Calculated properties

r2SCAN meta-GGA predicts that CaMg3La2Ir4 [C222] has a formation energy of -0.46 eV per atom.

DFT (PBEsol) predicts that hexagonal SnCuLu3Se7 [#173] has a formation energy of -1.19 eV per atom.

r2SCAN-L predicts that orthorhombic Au2Mo [#71] has a formation energy of 0.38 eV per atom.

HSE06 hybrid DFT predicts that tetragonal TaHf2Ge2 [#127] has a formation energy of -0.74 eV per atom.

SCAN gives rhombohedral WB2 [#166] (remark: doubtful: it includes the strain energy of another functional's geometry) a formation energy of -0.26 eV per atom.

vdW-DF2 predicts that tetragonal SnIn3Au12 [#123] (remark: doubtful: it includes the strain energy of another functional's geometry) has a formation energy of 0.14 eV per atom.

optPBE-vdW predicts that monoclinic SbTeSe4 [#5] (remark: doubtful: it includes the strain energy of another functional's geometry) has a formation energy of -0.06 eV per atom.

r2SCAN meta-GGA gives SrPbSnO4 [Cmcm] a formation energy of -2.06 eV per atom.

DFT (PBEsol) predicts that monoclinic CdCs2PH [#11] has a formation energy of -0.28 eV per atom.

DFT (PBEsol) gives tetragonal CuY2O4 [#139] a formation energy of -2.77 eV per atom.

DFT (PBEsol) gives cubic Fe4NbV [#216] (remark: doubtful) a formation energy of -0.15 eV per atom.

SCAN gives trigonal Cu2Mg2Ba3Sb4 [#164] (remark: doubtful: it includes the strain energy of another functional's geometry) a formation energy of -0.82 eV per atom.

SevenNet-0 (machine-learned potential) predicts that tetragonal Zr2Ti2O [#123] has a formation energy of -1.13 eV per atom.

r2SCAN+rVV10 gives rhombohedral Ru6Rh [#166] a formation energy of 0.10 eV per atom.

MACE-MPA-0 (machine-learned potential) predicts that trigonal Pd2HfTe3Se3 [#156] has a formation energy of -0.57 eV per atom.

MACE-MPA-0 (machine-learned potential) predicts that tetragonal Al5RuU [#123] (remark: not the ground state) has a formation energy of -0.35 eV per atom.